[r2SCAN meta-GGA] SnMgYb [P6₃mc]: density = 6.88 g/cm³, energy above competing phases = 40 meV/atom, cohesive energy = 2.93 eV/atom, states at Fermi level = 0.57 per eV per atom
[r2SCAN meta-GGA] NaAl3P2Se2 [P-4m2]: electronic permittivity by r2SCAN = 5.39
[HSE06 hybrid DFT] SnCaCs₂Te₄ [I-42m]: calculated least direct gap = 2.22 eV
[r²SCAN+U] FeBa₄O₅ [Pmmm]: density = 5.96 g/cm³, energy above competing phases = 32 meV/atom
[r²SCAN+D4] Chevrel-phase Mo₃Te₄: formation energy = -0.3 eV/atom
[r2SCAN meta-GGA] BiAu₃K₃Sb [R3m]: volume = 31 Å³/atom
[r2SCAN meta-GGA] Rb₂TlLuP₂O₈ [P-3m1]: formation energy = -2.6 eV/atom
[r²SCAN+rVV10] TaHfGaO₆ [P312]: net magnetic moment = 0.0 μB/atom
[r2SCAN meta-GGA] Tl2SrCl4 [P4/mmm]: volume = 29 Å³/atom
[r2SCAN meta-GGA] ZrSrF₅ [C2/c]: density = 3.58 g/cm³, energy above competing phases = 145 meV/atom, cohesive energy = 5.58 eV/atom
[r2SCAN meta-GGA] CuAc2O4 [I4/mmm]: formation energy = -2.8 eV/atom
[r²SCAN+rVV10] CdHg₂Tl₂Se₄ [C2/m]: formation energy = -0.4 eV/atom
[r2SCAN meta-GGA] Li₅CsS₃ [P4/mmm]: net magnetic moment = 0.0 μB/atom
[r2SCAN meta-GGA] LuRhIn [Pnma]: bulk modulus = 113 GPa
[r²SCAN+U] LiAlVF6 [P-31c]: density = 3.54 g/cm³, energy above competing phases = -13 meV/atom
[r2SCAN meta-GGA] La3Fe2Mo2O12 [P1]: calculated band gap = 0.0 eV
[r²SCAN+rVV10] AlNaS₂ [R-3m]: volume = 18 Å³/atom
[r2SCAN meta-GGA] CoYB₄ [Cmmm]: largest atomic moment = 0.72 μB, size of the spin polarisation at Fermi level = 1 %
[r2SCAN meta-GGA] BeAcSi [P6₃/mmc]: density = 6.52 g/cm³, energy above competing phases = -51 meV/atom, cohesive energy = 4.49 eV/atom, states at Fermi level = 0.41 per eV per atom
[r²SCAN+U] RbNi2F6 [Fd-3m]: net magnetic moment = 0.3 μB/atom
[HSE06 hybrid DFT] ReLaRa₂O₆ [Ima2]: formation energy = -2.4 eV/atom
[r2SCAN meta-GGA] In₂RbCsF₆ [I-4]: volume = 20 Å³/atom
[r2SCAN meta-GGA] CuMoS2 [Pc]: largest atomic moment = 1.37 μB, magnetisation = 0.00 T, lead of parallel spins over the best other order = -144 meV per magnetic atom
[r2SCAN meta-GGA] Ni₆Ge₂P [P-6]: density = 8.41 g/cm³, energy above competing phases = 42 meV/atom, cohesive energy = 4.68 eV/atom, states at Fermi level = 0.23 per eV per atom